DFT results

Task: estimate the a mean-field microkinetic model on r2SCAN+rVV10//rev-vdW-DF2 (worse than guessing on published processes) result for thermal ALD of MoSi2 on Si-terminated hexagonal MoSi2(10-11) from MoO2Cl2, then SiH4, then H2 (doses: 10 Pa for 2 s then 100 Pa for 10 s then 100 Pa for 10 s, with 5 s purges) (remark: this model missed its lab check; some by-products' volatility is assumed; saturation is unsure, as dense layers rebuild the surface; no growth of MoSi2, with solid SiO2 favoured; that may be false, as this functional puts deposition too far uphill).
Answer: net Mo GPC at 400 °C 0.00 atoms/nm² and net Si GPC at 400 °C 0.00 atoms/nm²

Q: What does a mean-field microkinetic model on r2SCAN+rVV10//rev-vdW-DF2 (worse than guessing on published processes) give for two-step (AB) thermal ALD of Mo on single-crystal Mo(110), A = MoF5, B = NH3 (doses: 10 Pa for 2 s then 100 Pa for 10 s, with 5 s purges) (remark: this model missed its lab check; no growth of Mo, with solid MoN favoured; that may be false, as this functional puts deposition too far uphill; a gap in growth may be false, as a full layer can jam in the model)?
A: The net Mo GPC at 300 °C is 0.00 atoms/nm² and the net Mo GPC at 400 °C is 0.00 atoms/nm².

Task: estimate the a mean-field microkinetic model on optB88-vdW//rev-vdW-DF2 (worse than guessing on published processes) result for the thermal ALD process for Mo3Si with MoF6 as the first precursor and SiH4 as the second reactant on Si-terminated Mo3Si(110) (doses: 10 Pa for 2 s then 100 Pa for 10 s, with 5 s purges) (remark: this model missed its lab check; some by-products' volatility is assumed; saturation is unsure, as dense layers rebuild the surface; self-limited growth, off the film's composition).
Answer: net Mo GPC at 100 °C 1.7 atoms/nm² and net Si GPC at 100 °C 3.4 atoms/nm²